First-principles data

Calculations on CdCsGaHgSe$_{4}$ (C2) with r2SCAN+D4 (remark: doubtful: it includes the strain energy of another functional's geometry) yield a formation energy referenced to the I222 phases of CsHg$_{2}$GaSe$_{4}$ and CsCd$_{2}$GaSe$_{4}$ of 11.27 meV per atom.